Crystal  Space group  Method  Cell volume per atom [Å3/atom]
Br4 Pb1 Sn1  No. 166  rev-vdW-DF2  34.7